| crystal | symmetry | system | method | remark | result | experiment |
|---|---|---|---|---|---|---|
| tetragonal K4OBr2 | I4/mmm, #139 | - | DFT-r2SCAN | - | formation energy -1.65 eV per atom | - |
| chalcopyrite BeSiAs2 | - | temperature: 300, mass of: Si, mass: 72.6 | Boltzmann equation in r²SCAN, with Si's mass set to 72.6 | - | orientation-averaged phonon thermal conductivity at 300 K from the Boltzmann transport equation using r²SCAN and a modified mass for one element 58.56 W/mK; maximum directional κ_L at 300 K from the r2SCAN phonon Boltzmann transport equation with one element's mass modified 59.05 W/mK; κ_lat along the lowest-conductivity axis (T = 300 K, BTE, r²SCAN, mass of one atomic species changed) 57.59 W/mK; ratio of maximum to minimum directional lattice thermal conductivity at 300 K from the Boltzmann transport equation with r2SCAN and an altered atomic mass for one element 1.03; direction-averaged κ_L at 300 K without isotope scattering (r2SCAN phonon BTE, modified atomic mass for one element) 59.80 W/mK; r²SCAN BTE mode-averaged phonon linewidth normalized by frequency at 300 K with mass substitution on one element 0.25 % | - |
| hexagonal Ca3AsP2 | P-62m, #189 | - | TASK | - | excess of the minimum direct energy gap over E_g (DFT, TASK functional) 1.06 eV | - |
| ScNb2O6 | P21/c | - | r²SCAN0 | - | formation energy -3.19 eV per atom | - |
| Mg4V2O9 | P-3c1 | - | Boltzmann equation in r²SCAN+U | - | coherence fraction κ_C/κ_L at 300 K (r2SCAN+U, BTE) 16.53 %; r2SCAN+U Boltzmann-transport phonon thermal conductivity anisotropy factor (highest/lowest direction) at T = 300 K 1.10; lattice thermal conductivity along the least conductive direction at 300 K (BTE, r2SCAN+U) 5.15 W/mK; mean phonon Γ/ω at 300 K (r2SCAN+U BTE) 2.60 %; r2SCAN+U direction-averaged lattice thermal conductivity κ_L at 300 K 5.30 W/mK | - |
| monoclinic CsAlS2 | C2/c, #15 | - | an independent-particle absorption spectrum (r²SCAN+rVV10, shifted to HSE06's gap) | - | calculated energy of the absorption threshold above the fundamental gap 0.35 eV; birefringence at 589 nm 0.064; 589 nm refractive index 1.96 | - |
| MgCd2ZnTe4 | I-42m | (102) surface | DFT-r2SCAN | - | E_surf 0.30 J/m2 | - |
| trigonal NdPdCl | P-3m1, #164 | - | DFT-HSE06 | 4f levels left out | calculated minimum direct band gap 1.19 eV | - |
| tetragonal ordered ZnSe0.5S0.5 | P-4m2, #115 | - | DFT-r2SCAN | - | magnetization M 0.00 μB/atom | - |
| gamma-Sr2GeSe4 | - | (100) slab | DFT-r2SCAN | - | E_surf 0.43 J/m2 | - |
| tetragonal Cu2BeGeSe4 | I-42m, #121 | - | DFT-HSE06 | - | magnetization M 0.00 μB/atom | - |
| rhombohedral MgIn5S8 | R-3m, #166 | - | DFT-r2SCAN | - | magnetization M 0.00 μB/atom | - |
| orthorhombic Sc4Sb3Se | Cmmm, #65 | (201) slab | DFT-r2SCAN | - | workfunction 3.83 eV | - |
| Cu2ZnSiSe2S2 | C2 | (100) surface | r²SCAN+rVV10 | - | ionization potential 4.90 eV | - |
| alpha-B2O3 | P3121 | - | r²SCAN+U | - | volumetric mass density 2.52 g/cm^3; energy above the convex hull of competing phases -1284 meV/atom | density = 2.56 g/cm³ (B2O3-I (hexagonal)) |
| orthorhombic YAlGeO5 | Pbam, #55 | - | DFT-HSE06 | - | calculated minimum direct band gap 5.95 eV | - |
| orthorhombic SrTb2O4 | Pnma, #62 | - | DFT-HSE06 | - | κ_L along a at 300 K (HSE06, BTE) 2.28 W/mK; lattice thermal conductivity along the b axis at 300 K from the Boltzmann transport equation with HSE06 5.85 W/mK; lattice part of the thermal conductivity parallel to c at 300 K (Boltzmann transport theory, HSE06 hybrid DFT) 2.21 W/mK; phonon mean free path at 50% cumulative lattice thermal conductivity at 300 K (BTE, HSE06) 18.3 nm; directionally averaged lattice thermal conductivity κ_L of the isotopically pure crystal at 300 K from the HSE06 phonon BTE 3.46 W/mK; fractional four-phonon scattering rate Γ_4/Γ_tot of heat-carrying phonons at 300 K from the HSE06 Boltzmann transport equation (BTE) 13.0 % | - |
| tetragonal Rb2Mg5Ga3 | I4/mmm, #139 | - | DFT-r2SCAN | - | calculated energy band gap 0.00 eV | - |
| monoclinic TlNb12Te16 | Cm, #8 | - | r²SCAN+rVV10 | - | bulk modulus K 69 GPa | - |
| TaFeP | Pnma | - | Ziman's formula (on r²SCAN's electron-phonon coupling, with PBEsol's spin-orbit correction) | - | temperature coefficient of the phonon-limited resistivity at 300 K (r2SCAN, with any spin-orbit correction) 0.402 % per K | - |
| monoclinic Ac6P5 | C2/m, #12 | - | DFT-r2SCAN | - | atomic volume 33.5 A^3/atom | - |
| double perovskite Ba2MnWO6 | - | temperature: 300 | DFT-HSE06 | - | fractional four-phonon scattering rate Γ_4/Γ_tot of heat-carrying phonons at 300 K from the HSE06 Boltzmann transport equation (BTE) 15.4 %; phonon mean free path at 50% cumulative lattice thermal conductivity at 300 K (BTE, HSE06) 7.7 nm | - |
| triclinic Ag3Au2 | P-1, #2 | (201) slab | DFT-r2SCAN | - | E_surf 0.92 J/m2 | - |
| tetragonal V5ZnGa4 | P4/mmm, #123 | - | r²SCAN, with independent particles | - | film k at 193 nm 2.86; film n at 193 nm 1.89 | - |
| β′-As2Te3 | P21/m, #11 | - | r²SCAN+D4 | - | elastic shear modulus 18 GPa; Young's modulus (Y) 44 GPa | - |
| Bi2Te | P-3m1 | - | r²SCAN+rVV10 | - | elastic shear modulus 20 GPa; Young's modulus (Y) 50 GPa | - |
| ZnAlPS | R3m | - | a thermal average over PBEsol's bands (fitted to HSE06's) | - | HSE06 conductivity effective mass of electrons 0.378 m_0 | - |
| tetragonal CuInGeSe4 | I-4, #82 | - | Boltzmann equation in r²SCAN+rVV10 | - | fraction of the phonon thermal conductivity carried by interband tunneling at 300 K (r2SCAN BTE) 1.35 %; max/min LTC anisotropy at 300 K (DFT-r2SCAN + BTE) 1.54; lowest principal lattice thermal conductivity at 300 K from the phonon Boltzmann equation with r2SCAN force constants 4.00 W/mK; mean relative phonon linewidth at 300 K (BTE, r2SCAN) 1.38 %; average lattice thermal conductivity at 300 K (r2SCAN+rVV10) 4.7 W/mK | - |
| monoclinic GdBi4O8 | Cm, #8 | - | Meep, on r²SCAN | - | wire-grid extinction ratio (ER) at λ = 365 nm 5.8 dB; wire-grid polarizer transmittance at 365 nm 86 % | - |
| Sr2NbO4 | I4/mmm | (102) surface | DFT-PBEsol | - | E_surf 0.94 J/m2 | - |
| orthorhombic BaAu2SiSe4 | I222, #23 | - | DFT-HSE06 | - | HSE06 minimum same-k energy spacing from the lowest conduction band to the next near the conduction band minimum (up to 5 eV) 1.06 eV | - |
| monoclinic Sc5NbN4 | C2/m, #12 | - | DFT-r2SCAN | - | magnetization M 0.00 μB/atom | - |